Calculated properties

HfZrTi2O8 (space group C222) was studied in DFT (LDA) (remark: doubtful: the cell and its end members may not have kept one structure), where its formation energy referenced to the I-4m2 phases of ZrTiO4 and HfTiO4 equals 0.636 meV atom⁻¹.